Q: What does PBEsol on HSE06 geometries give for an O vacancy with added 2 H (charge 0; 1.2 Å into the monoclinic HfO2 from the interface; nearest its centre are H at 0.8 Å, H at 1.1 Å and Hf at 1.8 Å) in a stack of m-HfO2(001)/a-SiO2 heterostructure (remark: atoms' shifts narrowly missed their lab check; one small model of the interface)?
A: The defect-induced initial-state Hf 4f CLS of a single atom at 1.8 Å from the centre of the defect is 0.03 eV, the defect-induced initial-state Hf 4f CLS of a single atom at 2.0 Å from the centre of the defect is 0.27 eV, the defect-induced initial-state O 1s CLS of a single atom at 2.7 Å from the centre of the defect is 0.24 eV, the defect-induced initial-state Hf 4f CLS of a single atom at 2.8 Å from the centre of the defect is -0.21 eV, the initial-state O 1s core-level shift (CLS) in binding energy due to the defect for a single atom at 2.8 Å from its centre (lower in value of 2 inequivalent sites there) is 0.01 eV and the defect-induced O 1s BE shift without final-state effects (one atom 2.8 Å from the defect center, higher signed value of the 2 site types there) is 0.11 eV.